Crystal & Symmetry & Method & Remark & Result \\
\hline
NaAgTe & Cmme, No. 67 & DFT (r2SCAN) & doubtful: it relaxed to a cell whose proportions differ from the given one's by over 8% & E$_{form}$ -0.54 eV atom⁻¹ \\
Fe$_3$Al$_2$Si & P$\bar{3}$m1, No. 164 & DFT (PBEsol) & - & unit-cell parameter a 3.953 angstrom; cell length c 4.856 angstrom; D$_{calc}$ 6.307 g/cm³; average nearest-neighbor distance 2.406 angstrom \\
ordered Ga$_{0.8}$Al$_{0.2}$N & R3m, No. 160 & rMS-RPBEl & - & harmonic average of the effective mass of holes over crystal directions 0.446 m0 \\
TaGe2 & P6222 & TM & - & density of electronic states g(E) within roughly 0.2 eV on either side of the Fermi level 0.371 states/eV per atom \\